First-principles data

Nb10CoIr (C2/m, no. 12) was studied in rMS-RPBEl, where its computed Eg equals 0.00 eV.

ordered Ga0.5Al0.5As (R3m, no. 160) was studied in PET-OMat-S (machine-learned potential) (remark: without LO-TO splitting), where its maximum zone-center phonon frequency (no LO-TO splitting) equals 360 cm-1.

Within PET-MAD-S 1.6 (machine-learned potential), molybdenum dinitride (P-6m2, no. 187) (under biaxial strain of -3% in the (0001) plane, other dimensions fixed) is found to have a lowest zone-centre optic mode frequency (negative when imaginary) of 559.4 cm-1.

Within r2SCAN, ordered NaAuBaTe0.5Se1.5 (P1, no. 1) is found to have a me* of 0.48 m0.

Within optPBE-vdW, manganese(II) carbodiimide (P-6m2, no. 187) is found to have a volume per atom of 11.6 A^3/atom.

Ge6S5Se (P-3m1) was studied in r2SCAN, where its volume per atom equals 20.0 A^3/atom.

Within HSE06, CsYHgBr6 (P312, no. 149) is found to have a computed Eg of 3.37 eV.

SrZn4 (I4/mmm, no. 139) was studied in HSE06, where its ΔEf equals -0.12 eV per atom.

Li2SiSe3 (Cc, no. 9) was studied in PBEsol, where its lowest zone-centre optic mode frequency (negative when imaginary) equals 53.15 cm-1, its average electronic part of the relative permittivity equals 5.309 and its isotropically averaged refractive index n(λ → ∞) equals 2.304.

Ga2Al3P3Bi2 (Imm2, no. 44) was studied in PBEsol (remark: doubtful: the gap is so narrow that the bands may be crossed or inverted), where its computed Eg equals 0.12 eV.

Within PBEsol, ScAgCd2 (Fm-3m, no. 225) (ε_biax = -0.8% in the (111) plane) is found to have a volume per atom of 18.8 A^3/atom.

PtPdSi4 (P4/mmm) was studied in r2SCAN+SOC, where its volume per atom equals 16.0 A^3/atom.

Within r2SCAN+D3(BJ), CsRbHfCl2I4 (Cm, no. 8) is found to have a Γ-point frequency of the computational cell's topmost phonon branch of 296.7 cm-1 and an energy of mixing ΔE_mix (reference states: Rb2HfCl2I4 and Cs2HfCl2I4, both in space group C2/m) of 1.826 meV atom⁻¹.

Within HSE06, LiZn2ScO4 (I-42m, no. 121) is found to have a bulk modulus K of 107 GPa.

Hf3V2CN4 (P3m1) was studied in PBEsol, where its total magnetic moment per atom equals 0.09 μ_B/atom.

Within PET-OMat-S (machine-learned potential), ZrGe2C3 (Imm2, no. 44) is found to have a volume per atom of 13.7 A^3/atom.